DFT-HSE06 gives AcLa3H8 [Pm-3m] a calculated band gap with SOC of 0.00 eV.
DFT-r2SCAN predicts that AuCu3Y4 [Pmm2] has a calculated band gap with SOC of 0.00 eV.
DFT-r2SCAN gives CoNiPt2 [Cmmm] a calculated band gap with SOC of 0.00 eV.
r2SCAN+U gives Ni3Ag3TeO8 [C2/m] a calculated band gap with SOC of 0.00 eV.
DFT-r2SCAN gives Zn3AuNi4 [Pmma] a calculated band gap with SOC of 0.00 eV.
DFT-r2SCAN gives Sn2Zn2Ba [P4/nmm] a calculated band gap with SOC of 0.00 eV.
DFT-r2SCAN predicts that Ba3Pd2Au4 [C2/m] has a calculated band gap with SOC of 0.00 eV.
DFT-r2SCAN gives SnZn2BaSi [I4mm] a calculated band gap with SOC of 0.00 eV.
DFT-r2SCAN gives Mo2W3Ta3 [Immm] a calculated band gap with SOC of 0.00 eV.
DFT-HSE06 gives BiAg4Ba2As3 [P-4m2] a calculated band gap with SOC of 0.00 eV.
DFT-HSE06 gives Zr3Te4 [P6_3/m] a calculated band gap with SOC of 0.00 eV.
DFT-r2SCAN predicts that RhPtSn [P63/mmc] has a calculated band gap with SOC of 0.00 eV.
DFT-r2SCAN gives Hf3Zr3Co4 [Amm2] a calculated band gap with SOC of 0.00 eV.
DFT-HSE06 gives Hf4Te5S [C2/m] a calculated band gap with SOC of 0.00 eV.
DFT-r2SCAN gives SnNi2Ba [Pmmn] a calculated band gap with SOC of 0.00 eV.
DFT-r2SCAN predicts that Hf2GeSb [P6_3/mmc] has a calculated band gap with SOC of 0.00 eV.
DFT-r2SCAN predicts that Ti5Ga2Sn2 [P21/c] has a calculated band gap with SOC of 0.00 eV.
r2SCAN+rVV10 predicts that CeAsTe [I4/mmm] has a calculated band gap with SOC of 0.00 eV.
DFT-HSE06 gives SnLa6Ge2Te3 [C2/m] a calculated band gap with SOC of 0.00 eV.
DFT-r2SCAN gives Au5TiSc4 [P4/mmm] a calculated band gap with SOC of 0.00 eV.
DFT-r2SCAN predicts that Y2FeIr3P4 [P-4m2] has a calculated band gap with SOC of 0.00 eV.
DFT-HSE06 gives ZrYTe3 [C2/m] a calculated band gap with SOC of 0.00 eV.
DFT-r2SCAN predicts that In2TlMg3La3 [P-62m] has a calculated band gap with SOC of 0.00 eV.
DFT-r2SCAN predicts that Al3Pt4Ca2 [Cmce] has a calculated band gap with SOC of 0.00 eV.